Cr at an interstitial site in 1T-hafnium disulfide was studied in HSE06 (remark: this charge state isn't settled), where its nearest-neighbour Cr–S distance, charge state +1 equals 2.55 angstrom.